Calculated properties

compound & symmetry & system & functional & QP band gap E$_g$ (G0W0/HSE06, with SOC) [eV] & energy separation between spin-up and spin-down conduction band minima from one-shot GW on HSE06 with spin-orbit interaction [eV] & HSE06+G0W0+SOC energy of the lowest empty d level relative to the conduction band minimum [eV] \\
\hline
ZnMnTi2O6 (zinc manganese titanium oxide) & R3 & start: HSE06 & spin-polarised G0W0@HSE06 (with r²SCAN+U's spin-orbit coupling added) & 4.11 & 0.00 & 0.00 \\
Na$_3$Mn$_2$SbO$_6$ & C2/m, No. 12 & start: HSE06 & spin-polarised G0W0@HSE06 (with r²SCAN+U's spin-orbit coupling added) & 4.22 & 0.00 & 3.60 \\